Within LAK + Boltzmann transport with a constant mean free path, ZrW2 (Fd-3m) (r2SCAN structure) (remark: the same calculation in r2SCAN missed its lab check; the mean Hall coefficient's sign depends on the scattering that is assumed) is found to have an ordinary RH (295 K, B → 0) of -3.04 ×10⁻¹⁰ m³/C.

Within HSE06, Y on Ti's site next to interstitial H in anatase TiO2 (I41/amd) (in its lowest form at each charge) (remark: not checked against measurements) is found to have a ΔE^f (q = 0, hydrostatic, ΔV/V0 = -1.5%) of 321 meV, a ΔE^f (q = 0, hydrostatic, ΔV/V0 = +1.5%) of -319 meV, a ΔE_form (-2% biaxial strain, (001) plane, q = 0) of 445 meV, a ΔE_form (+2% biaxial strain, (001) plane, q = 0) of -429 meV, a strain-induced shift in formation energy for the lowest-energy defect orientation, uniaxial stress along [100], -1% strain, q = 0 of 49 meV and a strain-induced shift in formation energy for the lowest-energy defect orientation, uniaxial stress along [100], +1% strain, q = 0 of -128 meV.